r2SCAN gives Y2N (space group R-3m, No. 166) an average volume per atom of 21.1 A^3/atom.

PBEsol predicts that CuBOSe (space group Cc, No. 9) (at 1.5 GPa) has an average volume per atom of 12.4 A^3/atom.